Computed values

Formula	Symmetry	Functional	Result
BeAl<sub>2</sub>Si<sub>2</sub>O<sub>8</sub>	I4<sub>1</sub>/acd	r2SCAN meta-GGA	electronic permittivity by r2SCAN 2.99
KTaAs<sub>2</sub>	P-4m2	r2SCAN+rVV10	net moment 0.00 μB per atom